Simulation summary

When MoNb3Ta2W6 in Immm (at 3 GPa) is calculated with HISS, the calculated bandgap energy is 0.00 eV.
When In6O12W in R-3 (+3.6% shear strain between [1-100] and [0001]) is calculated with PBE0@PBE, the calculated bandgap energy is 4.29 eV.
We ran HSE on In2Au4BiSb in Amm2 (+1.6% uniaxial strain along [010]) and found that its calculated bandgap energy is 0.00 eV.
When wolframite-type zinc tungsten oxide (-2% biaxial strain in the (010) plane) is calculated with r²SCAN, the calculated bandgap energy is 3.10 eV.
We ran MS1 on Ba2CuPt in R3m (-0.75% biaxial strain in the (0001) plane) and found that its calculated bandgap energy is 0.00 eV.
When C3H5AuClN in P21/m (at 1 GPa) is calculated with evGW0@r²SCAN, the calculated bandgap energy is 5.70 eV.
We ran r²SCAN on antiperovskite OSnSr3 in Pm-3m (remark: doubtful: the gap is so narrow that the bands may be crossed or inverted) and found that its calculated bandgap energy is 0.04 eV.
We ran r²SCAN+D3(BJ) on HfSnSe2Te2 in P3m1 (at 3 GPa) and found that its calculated bandgap energy is 0.00 eV.
We ran GGA-PBEsol on AuSb2U in P4/nmm (+2% biaxial strain in the (001) plane) and found that its calculated bandgap energy is 0.00 eV.
We ran HSE on FeKO3 in Pm-3m (on the lattice of KOsO3) and found that its calculated bandgap energy is 0.00 eV.
We ran r²SCAN on Hg2SSe3Zn2 in P3m1 (+1.6% biaxial strain in the (0001) plane) and found that its calculated bandgap energy is 0.29 eV.
We ran PBEsol+DMFT on SiTi5 in R32 (at 2.5 GPa) and found that its calculated bandgap energy is 0.00 eV.